DFT results

- CuMoF6 in P-1: HSE06 computed bandgap energy 2.2 eV
- Sc3Te4 in Pbam: HSE06 computed bandgap energy 0.0 eV